With Stillinger-Weber (force field), we obtain for ZnHg5Se5Te [P3] (+2% equibiaxial strain in (0001)) an atomic volume of 28.6 Å^3/atom.